Compound, System, Theory, Remark, ¹⁷O quadrupolar coupling constant C_Q [MHz]
"InGaZnO4 (amorphous, low density, 5.53 g/cm³)", "O atom (bonded to 2 In, 1 Ga and 1 Zn; 2.55 Å from the defect) at interstitial H (charge -1; as H on metal; nearest metals Ga at 1.6 Å, Zn at 2.0 Å, Ga at 2.6 Å, Zn at 3.1 Å and In at 3.2 Å)", HSE06 on r2SCAN geometries, such values missed their lab check; a learned potential made the glass; usually not the lowest form at this charge, -2.12